Calculated properties

Calculations on a Ga dopant on a Si site in ZnSiO<sub>3</sub> (space group Ibam, no. 72) (1 in 8) with r2SCANh yield a calculated largest energy gap near the Fermi level of 3.473 eV, a calculated HOMO-LUMO energy gap ΔE<sub>HL</sub> of 1.338 eV, a total spin moment per cell of 1 Bohr magnetons and a max. atomic spin moment m<sub>s</sub> of 0.447 Bohr magnetons. Calculations on the (111) surface of NpH2 (space group Fm-3m) (5.9 Å film) with PBEsol (remark: not the ground state) yield a workfunction of 3.33 eV. Calculations on La<sub>3</sub>AlS<sub>6</sub> (space group R3, no. 146) with PET-MAD-S 1.6 (machine-learned potential) yield a formation energy per atom of -2.11 eV/atom. Calculations on a neutral F vacancy (site 1 of 3) in Ag5InF8 (space group C2/m) (28-atom cell, from the pure elements) with AM05 yield a ΔE<sub>f</sub> of 3.46 eV. Calculations on an In dopant on a Sn site in Ga<sub>5</sub>AlSn (space group P4/mmm, no. 123) (1 in 4) with HSE06 (remark: doubtful: it includes the strain energy of another functional's geometry) yield a substitutional energy of -0.12 eV. Calculations on CaY2AlO (space group P4/mmm) with HSE06 yield a compression modulus of 77 GPa. Calculations on a Cu dopant on an Au site in Au<sub>12</sub>Ge (space group Im-3, no. 204) (1 in 24) with HSE06 yield a substitutional energy of -0.12 eV. With r2SCAN, we obtain for a Fe dopant on a Mn site in PdBi<sub>2</sub>MnO<sub>6</sub> (space group R3, no. 146) (1 in 4) (remark: not the ground state; doubtful: the cells may be in different spin or electronic states, so their differences needn't come from the stated change) a substitutional energy of 1.82 eV. Calculations on Na<sub>2</sub>CdTiO<sub>4</sub> (space group I-4, no. 82) with r2SCAN yield a V/N of 15.0 Å³ per atom. With PBEsol, we obtain for the (110) surface of Zr3AlN (space group Cmcm) (6.4 Å film) a workfunction of 3.43 eV. With r2SCAN-L, we obtain for Ba<sub>2</sub>RhPdGa (space group P4/nmm, no. 129) (remark: doubtful: it includes the strain energy of another functional's geometry) a formation energy per atom of -0.59 eV/atom. With HSE06, we obtain for PtAu<sub>5</sub>Ag<sub>4</sub> (space group P4/mmm, no. 123) (remark: doubtful: it includes the strain energy of another functional's geometry) a formation energy per atom of -0.04 eV/atom. With r2SCAN, we obtain for Ta2Mn3Ni (space group P63/mmc) a D<sub>calc</sub> of 12.70 g/cm^3, a ⟨d<sub>NN</sub>⟩ of 2.462 Å, an a of 4.690 Å, a lattice parameter c of 8.034 Å and a mean Ni–neighbor distance (12 nearest neighbors) of 2.606 Å. Calculations on the (110) surface of Mn2CoSb (space group F-43m) (8.3 Å film) with r2SCAN (remark: doubtful: it includes the strain energy of another functional's geometry) yield a surface energy of 0.27 J m⁻². With r2SCAN, we obtain for the (11-20) surface of WTi<sub>2</sub>SiC<sub>4</sub> (space group P3m1, no. 156) (4.8 Å film) an ionization potential (IP) of 4.18 eV. Calculations on SrCaAg (space group I4mm) with PBEsol yield a formation energy per atom of -0.17 eV/atom. Calculations on HfNbCSn (space group P-3m1, no. 164) with HSE06 yield a DOS near E<sub>F</sub> (about ±0.2 eV) of 0.261 states/eV per atom. Calculations on ZrTa4Nb3N8 (space group P3m1) with PBEsol yield a formation energy per atom of -1.35 eV/atom. Calculations on a neutral C vacancy (site 4 of 6) in Cr3WMo2C6 (space group P3m1) (48-atom cell, from the pure elements) with PET-OMAD-S (machine-learned potential) yield a ΔE<sub>f</sub> of 1.49 eV. With r2SCAN+D3(BJ), we obtain for an atomically thin sheet of TaWS<sub>2</sub>Se<sub>2</sub> (space group Cm, no. 8) (1 layer) a DOS near E<sub>F</sub> (about ±0.2 eV) of 0.430 states/eV per atom. With HSEsol, we obtain for a Ga dopant on a Co site (site 1 of 2) in Ta<sub>2</sub>Ru<sub>3</sub>Co<sub>3</sub> (space group Pmm2, no. 25) (1 in 12) a DOS near E<sub>F</sub> (about ±0.4 eV) of 0.597 states/eV per atom. With PBEsol, we obtain for Al<sub>4</sub>Si<sub>2</sub>SeS (space group I-4, no. 82) a hole effective mass (harmonic mean over directions) of 0.581 mₑ, a Hill shear modulus of 32.11 GPa, a Hill Young's modulus E<sub>H</sub> of 82.91 GPa, a maximum zone-centre vibrational frequency of the computational cell of 467.4 1/cm, an Al<sub>2</sub>SiS–Al<sub>2</sub>SiSe mixing energy (I-42d endmembers as reference) of 2.973 meV/atom and a Poisson's ratio (Voigt–Reuss–Hill average) of 0.291. With PET-OMAD-S (machine-learned potential), we obtain for CaRhGeSi<sub>2</sub> (space group I4mm, no. 107) a C44 of 36.24 GPa, a Poisson's ratio (Voigt–Reuss–Hill average) of 0.364, a polycrystalline longitudinal sound velocity of 5.143 km/s, a transverse elastic wave velocity in the polycrystal of 2.378 km/s and a Debye temperature from elastic constants of 307.3 K. Calculations on a Cd dopant on a Sn site in 312 MAX phase Hf<sub>3</sub>C<sub>2</sub>Sn (1 in 6) with PBEsol yield a substitutional energy of 0.64 eV.